[r2SCAN+rVV10//rev-vdW-DF2] splitting of surface-bound SiCl₄ into adsorbed SiCl₃ and one chlorine adatom on the silicon-terminated (101̄2) face of TaSi₂ precovered with 17.7 tantalum atoms per square nanometer, 1.53 nm² cell (remark: the same calculation in rev-vdW-DF2 missed its lab check on clean surfaces' barriers; the surface itself rearranges; an adsorbed state may be short-lived; it may split as it lands; the layer has a lower arrangement that the search missed; the path may rise further; only an estimate, as no saddle converged; further bonds break past the saddle): transition-state energy relative to the adsorbed reactant = 0.11 eV
[LAK on r2SCAN geometries] amorphous InZnO_x (In/Zn = 1/5), O atom (bonded to 1 In and 3 Zn; 3.29 Å from the defect) at an O vacancy (charge 0; the missing O was bonded to 1 In and 3 Zn; nearest metals Zn at 1.7 Å, In at 1.8 Å, Zn at 2.1 Å, Zn at 2.2 Å and Zn at 3.2 Å) (remark: such values missed their lab check; a learned potential made the glass; includes a lasting rearrangement of the glass): nuclear quadrupole coupling constant C_Q of ¹⁷O = -1.81 MHz
[LAK on r2SCAN geometries] a-InGaZnO (In:Ga:Zn = 2:1:2), O atom (bonded to 3 In and 1 Zn; 2.87 Å from the defect) at interstitial H (charge -1; as a hydroxyl; nearest metals Zn at 2.5 Å, In at 2.8 Å, In at 3.0 Å, In at 3.1 Å and Zn at 3.2 Å) (remark: such values missed their lab check; a learned potential made the glass; metals trap two of the electrons, and in HSE06 such forms are almost never as stable as charge +1; the sign means little, as η is near 1): nuclear quadrupole coupling constant C_Q of ¹⁷O = -2.73 MHz
[DFT (r2SCAN)] Ag, Ga-vacancy complex, in the lowest form on its migration path (remark: the same calculation in PBEsol missed its lab check): lowest eigenvalue of the elastic dipole tensor (positive for lattice expansion) = -4.9 eV, intermediate eigenvalue of the elastic dipole tensor (positive for lattice expansion) = -4.8 eV, largest principal value of the elastic dipole tensor (positive for lattice expansion) = -4.2 eV